| formula | case | method | remark | mean N-Al ICOHP (added N bonded to 3 Al) [eV] | mean N-Al bond order ICOBI (added N bonded to 3 Al) |
|---|---|---|---|---|---|
| bare Al(110) following nitrogen adsorption, 13.3 × 10¹⁴ cm⁻² N added | surface area of 0.90 nm² per cell | r2SCAN+rVV10 | a rebuilt layer, which a real surface needn't reach; from a provisional projection | -6.75 | 0.82 |